r2SCAN gives Ir₃Sm₅ (space group P4/ncc) (remark: 4f levels left out) a calculated band gap Eg of 0.00 eV. r²SCAN, quasi-harmonic to first order predicts that AgCu₃ (space group P4/nmm) has a mean linear thermal expansion coefficient at 300 K from r2SCAN of 17.2 ppm/°C, a linear thermal expansivity α averaged from 300 K to 1000 K using the r2SCAN meta-GGA of 17.9 ppm/°C, an average Grüneisen parameter at 300 K (r2SCAN) of 2.29 and a r2SCAN thermal pressure coefficient at 300 K of 7.00 MPa/K. strained cells' stresses (r²SCAN+rVV10) gives ordered SnTe₀.₅Se₀.₅ (space group P2₁/m) (temperature: 900, bands: hse06, carriers: electrons, doping: 19) a longitudinal modulus used as AMSET input of 51 GPa. r²SCAN+rVV10 predicts that Lu3NbOs4 (space group P4/mmm) has a shear modulus of elasticity of 90 GPa and a modulus of elasticity of 233 GPa. HSE06 gives ScCsIBr₃ (space group P2₁/c) a ΔHf of -1.87 eV per atom. r2SCAN predicts that In₂CdSiP₄ (space group I4̄2m) has a mass density of 4.37 g/cm³, a ΔE vs. competing phases of 5 meV/atom and a cohesive energy per atom of 3.34 eV per atom. r2SCAN predicts that the (103) SnThNSeI surface (space group P4/nmm) has a surface energy of 0.42 J/m². r²SCAN+rVV10 predicts that ordered Mg₀.₂Cd₀.₈Se (space group I4̄) has a ΔHf of -0.87 eV per atom. r²SCAN+rVV10 gives TlKCs₂F₆ (space group Fm3̄m) a shear modulus of elasticity of 17 GPa and a modulus of elasticity of 45 GPa. r2SCAN predicts that Ir₄VNbTa₂Ge₄ (space group I4̄2m) has a shear modulus of elasticity of 82 GPa and a modulus of elasticity of 219 GPa. r²SCAN+rVV10, from the optical spectrum gives MnY₂Te₇ (space group Cmmm) a Drude plasma frequency of 5.67 eV. Boltzmann equation in the hybrid HSE06 gives WFeBa₂O₆ (space group I4/mmm) (temperature: 300) (remark: without scattering by spins, k-mesh untested) an average κL at 300 K (HSE06, BTE) of 4.26 W/m-K, a lattice contribution to the thermal conductivity at 300 K, minimized over direction (Boltzmann equation, HSE06 hybrid functional) of 3.99 W/m-K and a ratio of largest to smallest principal lattice thermal conductivity at 300 K from the phonon Boltzmann equation at the HSE06 level of 1.21. r2SCAN predicts that Bi₂CdCa₂ (space group Pm) (temperature: 300) has a proportion of heat-carrying phonon scattering due to four-phonon interactions in an r2SCAN BTE calculation at 300 K of 11.0 % and a thermal-conductivity-weighted median phonon mean free path at 300 K from r2SCAN BTE calculations of 20.5 nm. r2SCAN predicts that PdCa₂O₄ (space group Pbam) has a mass density of 4.79 g/cm³, a ΔE vs. competing phases of -3 meV/atom and a cohesive energy per atom of 4.94 eV per atom. r²SCAN+rVV10 predicts that ordered In₁.₅Al₀.₅TiSe₅ (space group P1) has a ΔHf of -0.88 eV per atom. r²SCAN+rVV10 predicts that the (211) ordered Cd₀.₅Zn₀.₅SnAs₂ surface (space group I4̄) has a surface energy of 0.77 J/m².